revTPSS run on LaNbO4 [P-4m2], on the lattice of LuNbO4 finished: conduction-band effective mass = 0.72 m_0
LDA run on orthorhombic As1 Mg3 P1 [No. 25] finished: conduction-band effective mass = 0.15 m_0